First-principles data

DFT-r2SCAN gives Cl substituting for Si at the coincidence interface of Si-terminated CoSi2(111) with bcc Ta(110) (substituting on the most compressed Si site, one solute atom per 1.22 nm², matched at 5:8 surface cells, rotated by 24.7°, Ta strained by 0.5% and -1.5%) (remark: not checked against measurements; an idealized interface, with no sites tried inside the Ta) a segregation energy E_seg (zero: solute substituting in bulk CoSi2, negative: bound) of 0.34 eV.
DFT-r2SCAN predicts that P substituting for Co at the coincidence interface of Si-terminated CoSi2(111) with N-terminated wurtzite AlN(000-1) (substituting on the most open Co site, one solute atom per 1.10 nm², matched at 9:13 surface cells, rotated by 13.9°, AlN strained by 0.7% and 0.7%) (remark: not checked against measurements; an idealized interface, with no sites tried inside the AlN) has a segregation energy E_seg (zero: solute substituting in bulk CoSi2, negative: bound) of -0.05 eV.